{"compound": "monoclinic ordered Hg0.375Zn0.625S0.5Se0.5", "space_group": "Pm", "system": "v_Se^{0} center (site 2 of 4), 32-atom cell, from the pure elements", "method": "hybrid DFT (HSE06)", "remark": "doubtful: it includes the strain energy of another functional's geometry", "defect formation energy [eV]": 1.87}
{"compound": "orthorhombic MnFe2Co3Ni4", "space_group": "Pmm2", "method": "MEAM (force field)", "transverse speed of sound in a polycrystal [km/s]": 3.022, "elastic Debye temperature [K]": 448.8}
{"compound": "orthorhombic HfVGe", "space_group": "Fmmm", "method": "DFT (r2SCAN)", "lattice constant a [Å]": 5.233, "lattice constant b [Å]": 5.234, "lattice constant c [Å]": 14.36, "density [g/cm³]": 10.20, "mean distance to the nearest neighbour [Å]": 2.643, "mean distance from Ge to its 9 nearest neighbours [Å]": 2.675}
{"compound": "monoclinic ordered In0.25Ga0.75P0.875As0.125", "space_group": "Cm", "system": "P_Ga^{0} center (site 4 of 4), 32-atom cell", "method": "DFT-PBEsol", "calculated gap between filled and empty levels [eV]": 0.000}
{"compound": "Ru2Co3Al5", "space_group": "P4/mmm", "method": "r2SCAN+rVV10", "volume [Å³ per atom]": 12.1}
{"compound": "trigonal Ca3Au2Zn2Sb4", "space_group": "P-3m1", "system": "Sb_Zn^{0} center, 44-atom cell", "method": "r2SCAN+D3(BJ)", "density of states within about 0.4 eV of the Fermi level [states/eV per atom]": 0.142}
{"compound": "Be6NiZn", "space_group": "R-3m", "system": "(11-20) surface, 9.2 Å film", "method": "r2SCAN+rVV10", "surface energy [J/m²]": 1.98}
{"compound": "Ta2NbGaN", "space_group": "Cmc21", "method": "hybrid DFT (HSE06)", "density of states within about 0.4 eV of the Fermi level [states/eV per atom]": 0.340, "energy of mixing from Ta3GaN and Nb3GaN in the Cmcm structure [meV/atom]": -5.940}
{"compound": "tetragonal In2PBi", "space_group": "I-42d", "system": "As_Bi center, 1 in 8", "method": "DFT (r2SCAN)", "lattice constant a [Å]": 6.360, "lattice constant c [Å]": 12.25, "mean distance from the doped site to its 4 nearest neighbours [Å]": 2.712, "change in volume per atom [%]": -1.808}
{"compound": "Hf2GeSb", "space_group": "P63/mmc", "system": "Ga substituting for Ge, 1 in 8", "method": "DFT-PBEsol", "remark": "doubtful", "substitution energy [eV]": 0.93}
{"compound": "monoclinic LuIn8As9", "space_group": "Cm", "system": "close pair", "method": "r2SCAN0+SOC", "calculated widest gap near the Fermi level [eV]": 1.458, "calculated gap between filled and empty levels [eV]": 1.458}
{"compound": "hexagonal SrAg3Al2", "space_group": "P6/mmm", "method": "PET-OMAD-S (machine-learned potential)", "bulk modulus [GPa]": 71}